formula, symmetry, method, remark, result
Ga3Ni2, P-3m1, RPBE + Boltzmann transport, the same calculation in r2SCAN missed its lab check, "a-axis electron mean free path at 295 K, ρλ/ρph 15.2 nm; EMFP at 295 K, ∥ c (ρλ product / phonon-limited resistivity) 16.0 nm; current-weighted electron MFP along a at 295 K 16.1 nm; current-weighted electron MFP along c at 295 K 17.1 nm"
In2IrLi, Fm-3m, r²SCAN with spin–orbit coupling + Boltzmann transport, the same calculation in r2SCAN missed its lab check, "electron mean free path λ at 295 K, from the ρλ product and the phonon-limited resistivity 9.69 nm; electronic mean free path at 295 K, weighted by contribution to the current 10.6 nm"
Rh2YSi2, I4/mmm, r²SCAN with spin–orbit coupling + Boltzmann transport, the same calculation in r2SCAN missed its lab check, "a-axis electron mean free path at 295 K, ρλ/ρph 7.40 nm; EMFP at 295 K, ∥ c (ρλ product / phonon-limited resistivity) 9.34 nm; current-weighted electron MFP along a at 295 K 9.27 nm; current-weighted electron MFP along c at 295 K 10.1 nm"
Ni2In3, P-3m1, r²SCAN + Boltzmann transport, this method missed its lab check, "a-axis electron mean free path at 295 K, ρλ/ρph 20.2 nm; EMFP at 295 K, ∥ c (ρλ product / phonon-limited resistivity) 21.1 nm; current-weighted electron MFP along a at 295 K 21.6 nm; current-weighted electron MFP along c at 295 K 22.7 nm"
tetragonal diplatinum silicide, -, r²SCAN + Boltzmann transport, this method missed its lab check, "a-axis electron mean free path at 295 K, ρλ/ρph 37.2 nm; EMFP at 295 K, ∥ c (ρλ product / phonon-limited resistivity) 18.4 nm; current-weighted electron MFP along a at 295 K 40.9 nm; current-weighted electron MFP along c at 295 K 28.5 nm"
V3B2, P4/mbm, RPBE + Boltzmann transport, the same calculation in r2SCAN missed its lab check, "a-axis electron mean free path at 295 K, ρλ/ρph 13.2 nm; EMFP at 295 K, ∥ c (ρλ product / phonon-limited resistivity) 13.6 nm; current-weighted electron MFP along a at 295 K 14.6 nm; current-weighted electron MFP along c at 295 K 14.8 nm"
B2 RuAl, Pm-3m, r²SCAN with spin–orbit coupling + Boltzmann transport, the same calculation in r2SCAN missed its lab check, "electron mean free path λ at 295 K, from the ρλ product and the phonon-limited resistivity 8.23 nm; electronic mean free path at 295 K, weighted by contribution to the current 8.92 nm"
Ir3V, Pm-3m, RPBE + Boltzmann transport, the same calculation in r2SCAN missed its lab check, "electron mean free path λ at 295 K, from the ρλ product and the phonon-limited resistivity 8.54 nm; electronic mean free path at 295 K, weighted by contribution to the current 10.1 nm"
ZrSi2-type LuGe2, -, PBEsol + Boltzmann transport, the same calculation in r2SCAN missed its lab check, "a-axis electron mean free path at 295 K, ρλ/ρph 6.84 nm; EMFP at 295 K, ∥ b (ρλ product / phonon-limited resistivity) 6.66 nm; EMFP at 295 K, ∥ c (ρλ product / phonon-limited resistivity) 7.14 nm; current-weighted electron MFP along a at 295 K 7.31 nm; current-weighted electron MFP along b at 295 K 7.14 nm; current-weighted electron MFP along c at 295 K 7.50 nm"
LaCu2, P6/mmm, r²SCAN with spin–orbit coupling + Boltzmann transport, the same calculation in r2SCAN missed its lab check, "a-axis electron mean free path at 295 K, ρλ/ρph 6.00 nm; EMFP at 295 K, ∥ c (ρλ product / phonon-limited resistivity) 5.60 nm; current-weighted electron MFP along a at 295 K 6.32 nm; current-weighted electron MFP along c at 295 K 6.24 nm"
MnP-type rhodium monosilicide, -, RPBE + Boltzmann transport, the same calculation in r2SCAN missed its lab check, "a-axis electron mean free path at 295 K, ρλ/ρph 3.98 nm; EMFP at 295 K, ∥ b (ρλ product / phonon-limited resistivity) 5.96 nm; EMFP at 295 K, ∥ c (ρλ product / phonon-limited resistivity) 4.36 nm; current-weighted electron MFP along a at 295 K 4.75 nm; current-weighted electron MFP along b at 295 K 8.04 nm; current-weighted electron MFP along c at 295 K 4.67 nm"
face-centered cubic iridium, -, RPBE + Boltzmann transport, -, "electron mean free path λ at 295 K, from the ρλ product and the phonon-limited resistivity 7.53 nm; electronic mean free path at 295 K, weighted by contribution to the current 8.11 nm"
rock-salt yttrium monosulphide, Fm-3m, r²SCAN with spin–orbit coupling + Boltzmann transport, the same calculation in r2SCAN missed its lab check; the mean free path is too short for Boltzmann transport to be reliable, "electron mean free path λ at 295 K, from the ρλ product and the phonon-limited resistivity 4.22 nm; electronic mean free path at 295 K, weighted by contribution to the current 4.30 nm"
cubic Laves phase LaAl2, -, r²SCAN + Boltzmann transport, this method missed its lab check; the mean free path is too short for Boltzmann transport to be reliable, "electron mean free path λ at 295 K, from the ρλ product and the phonon-limited resistivity 3.21 nm; electronic mean free path at 295 K, weighted by contribution to the current 3.86 nm"
fluorite-type In2Pt, -, r²SCAN + Boltzmann transport, this method missed its lab check, "electron mean free path λ at 295 K, from the ρλ product and the phonon-limited resistivity 16.8 nm; electronic mean free path at 295 K, weighted by contribution to the current 17.8 nm"
Ru3ScC, Pm-3m, PBEsol + Boltzmann transport, the same calculation in r2SCAN missed its lab check, "electron mean free path λ at 295 K, from the ρλ product and the phonon-limited resistivity 7.09 nm; electronic mean free path at 295 K, weighted by contribution to the current 9.03 nm"
4H-metallic silver, -, r²SCAN + Boltzmann transport, -, "a-axis electron mean free path at 295 K, ρλ/ρph 43.8 nm; EMFP at 295 K, ∥ c (ρλ product / phonon-limited resistivity) 47.3 nm; current-weighted electron MFP along a at 295 K 45.7 nm; current-weighted electron MFP along c at 295 K 48.2 nm"
L12 Ir3Ta, Pm-3m, RPBE + Boltzmann transport, the same calculation in r2SCAN missed its lab check, "electron mean free path λ at 295 K, from the ρλ product and the phonon-limited resistivity 15.3 nm; electronic mean free path at 295 K, weighted by contribution to the current 18.6 nm"
B2 RuSc, -, r²SCAN + Boltzmann transport, this method missed its lab check, "electron mean free path λ at 295 K, from the ρλ product and the phonon-limited resistivity 9.71 nm; electronic mean free path at 295 K, weighted by contribution to the current 11.1 nm"
L21 AlNbRu2, -, RPBE + Boltzmann transport, "the same calculation in r2SCAN missed its lab check; it has a gap in HSE06, so may be no metal", "electron mean free path λ at 295 K, from the ρλ product and the phonon-limited resistivity 32.8 nm; electronic mean free path at 295 K, weighted by contribution to the current 34.5 nm"
Rh3W, P6_3/mmc, r²SCAN + Boltzmann transport, this method missed its lab check, "a-axis electron mean free path at 295 K, ρλ/ρph 5.08 nm; EMFP at 295 K, ∥ c (ρλ product / phonon-limited resistivity) 4.37 nm; current-weighted electron MFP along a at 295 K 7.08 nm; current-weighted electron MFP along c at 295 K 5.88 nm"
titanium tin carbide MAX phase, P6_3/mmc, r²SCAN + Boltzmann transport, this method missed its lab check, "a-axis electron mean free path at 295 K, ρλ/ρph 9.50 nm; EMFP at 295 K, ∥ c (ρλ product / phonon-limited resistivity) 9.91 nm; current-weighted electron MFP along a at 295 K 10.1 nm; current-weighted electron MFP along c at 295 K 10.3 nm"
PdLi, P-6m2, RPBE + Boltzmann transport, the same calculation in r2SCAN missed its lab check, "a-axis electron mean free path at 295 K, ρλ/ρph 36.5 nm; EMFP at 295 K, ∥ c (ρλ product / phonon-limited resistivity) 37.4 nm; current-weighted electron MFP along a at 295 K 38.6 nm; current-weighted electron MFP along c at 295 K 41.2 nm"
B2 BeCu, -, PBEsol + Boltzmann transport, the same calculation in r2SCAN missed its lab check, "electron mean free path λ at 295 K, from the ρλ product and the phonon-limited resistivity 15.8 nm; electronic mean free path at 295 K, weighted by contribution to the current 16.5 nm"
LiIrGa2, Fm-3m, r²SCAN with spin–orbit coupling + Boltzmann transport, the same calculation in r2SCAN missed its lab check, "electron mean free path λ at 295 K, from the ρλ product and the phonon-limited resistivity 4.45 nm; electronic mean free path at 295 K, weighted by contribution to the current 4.97 nm"
GaCu2Sr, R-3m, RPBE + Boltzmann transport, the same calculation in r2SCAN missed its lab check, "a-axis electron mean free path at 295 K, ρλ/ρph 7.75 nm; EMFP at 295 K, ∥ c (ρλ product / phonon-limited resistivity) 4.44 nm; current-weighted electron MFP along a at 295 K 8.30 nm; current-weighted electron MFP along c at 295 K 6.01 nm"
MgAl2, I41/amd, RPBE + Boltzmann transport, the same calculation in r2SCAN missed its lab check, "a-axis electron mean free path at 295 K, ρλ/ρph 11.8 nm; EMFP at 295 K, ∥ c (ρλ product / phonon-limited resistivity) 11.5 nm; current-weighted electron MFP along a at 295 K 12.4 nm; current-weighted electron MFP along c at 295 K 12.3 nm"
Ag5Sr, P6/mmm, r²SCAN with spin–orbit coupling + Boltzmann transport, the same calculation in r2SCAN missed its lab check, "a-axis electron mean free path at 295 K, ρλ/ρph 14.7 nm; EMFP at 295 K, ∥ c (ρλ product / phonon-limited resistivity) 17.4 nm; current-weighted electron MFP along a at 295 K 16.3 nm; current-weighted electron MFP along c at 295 K 17.4 nm"
CsCl-type osmium monosilicide, -, RPBE + Boltzmann transport, the same calculation in r2SCAN missed its lab check, "electron mean free path λ at 295 K, from the ρλ product and the phonon-limited resistivity 31.2 nm; electronic mean free path at 295 K, weighted by contribution to the current 35.8 nm"
B2 AuMg, -, PBEsol + Boltzmann transport, the same calculation in r2SCAN missed its lab check, "electron mean free path λ at 295 K, from the ρλ product and the phonon-limited resistivity 15.6 nm; electronic mean free path at 295 K, weighted by contribution to the current 16.9 nm"
TiPt8, I4/mmm, r²SCAN + Boltzmann transport, this method missed its lab check, "a-axis electron mean free path at 295 K, ρλ/ρph 6.15 nm; EMFP at 295 K, ∥ c (ρλ product / phonon-limited resistivity) 6.18 nm; current-weighted electron MFP along a at 295 K 7.77 nm; current-weighted electron MFP along c at 295 K 7.73 nm"
L12 Rh3Zr, Pm-3m, r²SCAN with spin–orbit coupling + Boltzmann transport, the same calculation in r2SCAN missed its lab check, "electron mean free path λ at 295 K, from the ρλ product and the phonon-limited resistivity 6.20 nm; electronic mean free path at 295 K, weighted by contribution to the current 7.34 nm"